Simulation summary

* hexagonal Sn3Pt2 in P63/mmc, (0001) surface plane, film 13.0 angstroms in thickness: PBEsol average nearest-neighbor distance 2.719 Å, distance between the top and bottom atomic planes of the slab 11.08 Å, shortest nearest-neighbor distance 2.677 Å
* trigonal In2BAs3 in P3m1, (11-20) surface plane, film 6.0 angstroms in thickness: PBEsol average nearest-neighbor distance 2.304 Å, distance between the top and bottom atomic planes of the slab 4.983 Å, shortest nearest-neighbor distance 1.770 Å
* Sr2HfO4 in Pbam, (010) surface, 15.5 Å film: PBE average nearest-neighbor distance 2.204 Å, distance between the top and bottom atomic planes of the slab 14.00 Å, shortest nearest-neighbor distance 2.054 Å
* tetragonal CrTiN2 in P4/mmm, (110) surface plane, film 4.2 angstroms in thickness: PBE average nearest-neighbor distance 2.032 Å, distance between the top and bottom atomic planes of the slab 2.169 Å, shortest nearest-neighbor distance 1.982 Å
* CaBi2 in Cmcm, (001) surface, 9.0 Å film: PBEsol average nearest-neighbor distance 3.116 Å, distance between the top and bottom atomic planes of the slab 6.860 Å, shortest nearest-neighbor distance 3.020 Å
* orthorhombic PdTiSi2 in Pmc21, (010) surface plane, film 4.8 angstroms in thickness: PBEsol average nearest-neighbor distance 2.411 Å, distance between the top and bottom atomic planes of the slab 3.963 Å, shortest nearest-neighbor distance 2.349 Å
* rhombohedral Al3In2P4As in R3m, (11-20) surface plane, film 6.0 angstroms in thickness: PBEsol average nearest-neighbor distance 2.388 Å, distance between the top and bottom atomic planes of the slab 4.633 Å, shortest nearest-neighbor distance 2.319 Å
* SrSi2 in I41/amd, (110) surface, 7.7 Å film: LDA average nearest-neighbor distance 2.569 Å, distance between the top and bottom atomic planes of the slab 6.230 Å, shortest nearest-neighbor distance 2.286 Å
* tetragonal Ni2Ta in I4/mmm, (110) surface plane, film 4.5 angstroms in thickness: PBE average nearest-neighbor distance 2.448 Å, distance between the top and bottom atomic planes of the slab 2.178 Å, shortest nearest-neighbor distance 2.448 Å
* zinc-blende GaAs in F-43m, (110) surface, 12.1 Å film: r2SCAN average nearest-neighbor distance 2.438 Å, distance between the top and bottom atomic planes of the slab 10.50 Å, shortest nearest-neighbor distance 2.423 Å
* orthorhombic tridymite (SiO2) in C2221, (110) surface, 13.2 Å film: PBE average nearest-neighbor distance 1.593 Å, distance between the top and bottom atomic planes of the slab 12.10 Å, shortest nearest-neighbor distance 1.539 Å
* D1a Ni4W, (001) surface plane, film 5.3 angstroms in thickness: PBE average nearest-neighbor distance 2.458 Å, distance between the top and bottom atomic planes of the slab 3.471 Å, shortest nearest-neighbor distance 2.451 Å
* orthorhombic Mo2W in Cmcm, (001) surface plane, film 11.1 angstroms in thickness: PBEsol average nearest-neighbor distance 2.655 Å, distance between the top and bottom atomic planes of the slab 8.723 Å, shortest nearest-neighbor distance 2.635 Å
* cubic ZnMn in Pm-3m, (110) surface plane, film 10.4 angstroms in thickness: PBEsol average nearest-neighbor distance 2.543 Å, distance between the top and bottom atomic planes of the slab 8.577 Å, shortest nearest-neighbor distance 2.531 Å
* face-centered cubic platinum, (001) surface plane, film 9.8 angstroms in thickness: PBEsol average nearest-neighbor distance 2.739 Å, distance between the top and bottom atomic planes of the slab 7.708 Å, shortest nearest-neighbor distance 2.733 Å
* cubic GaMn in P213, (001) surface plane, film 7.1 angstroms in thickness: PBEsol average nearest-neighbor distance 2.435 Å, distance between the top and bottom atomic planes of the slab 5.397 Å, shortest nearest-neighbor distance 2.387 Å
* Hf2TeSe3 in P-3m1, sheet, 1 layer: PBE+D3(BJ) average nearest-neighbor distance 2.709 Å, thickness d from the bottommost to the topmost atom 3.762 Å, lattice parameter a 7.539 Å
* hexagonal ZnMg3S4 in P-6m2, (11-20) surface plane, film 6.3 angstroms in thickness: PBEsol average nearest-neighbor distance 2.378 Å, distance between the top and bottom atomic planes of the slab 4.498 Å, shortest nearest-neighbor distance 2.263 Å
* rock-salt barium monotelluride in Fm-3m, (110) surface plane, film 17.5 angstroms in thickness: PBE average nearest-neighbor distance 3.472 Å, distance between the top and bottom atomic planes of the slab 15.01 Å, shortest nearest-neighbor distance 3.396 Å
* monoclinic gallia, (110) surface plane, film 6.0 angstroms in thickness: PBE (remark: doubtful: the cells may differ in a second way, such as a distortion that only some of them made, so their differences needn't come from the stated change) average nearest-neighbor distance 1.856 Å, shortest nearest-neighbor distance 1.796 Å
* CoNiCu in Imm2, (010) surface, 3.5 Å film: PBEsol average nearest-neighbor distance 2.383 Å, distance between the top and bottom atomic planes of the slab 2.052 Å, shortest nearest-neighbor distance 2.350 Å
* Cu in Fm-3m, (110) surface, 5.1 Å film: PBEsol average nearest-neighbor distance 2.457 Å, distance between the top and bottom atomic planes of the slab 3.607 Å, shortest nearest-neighbor distance 2.457 Å
* orthorhombic TaTi in Cmmm, (010) surface plane, film 9.3 angstroms in thickness: PBE average nearest-neighbor distance 2.735 Å, distance between the top and bottom atomic planes of the slab 6.822 Å, shortest nearest-neighbor distance 2.729 Å
* PtNi2 in Immm, (001) surface, 3.9 Å film: PBEsol average nearest-neighbor distance 2.415 Å, distance between the top and bottom atomic planes of the slab 2.367 Å, shortest nearest-neighbor distance 2.367 Å
* MnP-type NiSi in Pnma, (001) surface, 5.6 Å film: PBE average nearest-neighbor distance 2.257 Å, distance between the top and bottom atomic planes of the slab 4.222 Å, shortest nearest-neighbor distance 2.241 Å
* rhombohedral GeSb2Se4 in R3m, free-standing 2D crystal, thickness of 2 layers: rev-vdW-DF2 average nearest-neighbor distance 2.788 Å, thickness d from the bottommost to the topmost atom 23.54 Å, average spacing between neighboring layers 13.08 Å
* Ga4AlN5 in I-4, (100) surface, 7.1 Å film: PBEsol average nearest-neighbor distance 1.867 Å, distance between the top and bottom atomic planes of the slab 6.547 Å, shortest nearest-neighbor distance 1.801 Å
* 2H-tantalum disulphide, free-standing 2D crystal, thickness of 2 layers: PBE+D3(BJ) average nearest-neighbor distance 2.469 Å, thickness d from the bottommost to the topmost atom 9.167 Å, average spacing between neighboring layers 6.029 Å
* TaW2Mo in Cmm2, (010) surface, 4.5 Å film: PBEsol average nearest-neighbor distance 2.581 Å, distance between the top and bottom atomic planes of the slab 2.353 Å, shortest nearest-neighbor distance 2.520 Å
* epsilon-Ti2N in P42/mnm, (100) surface, 7.4 Å film: PBEsol average nearest-neighbor distance 2.026 Å, distance between the top and bottom atomic planes of the slab 6.285 Å, shortest nearest-neighbor distance 1.964 Å
* karrooite (MgTi2O5) in Cmcm, (001) surface, 15.2 Å film: PBE average nearest-neighbor distance 1.869 Å, distance between the top and bottom atomic planes of the slab 14.14 Å, shortest nearest-neighbor distance 1.688 Å
* Pt2Mo-type VNi2 in Immm, (001) surface, 7.4 Å film: LDA average nearest-neighbor distance 2.432 Å, distance between the top and bottom atomic planes of the slab 6.079 Å, shortest nearest-neighbor distance 2.422 Å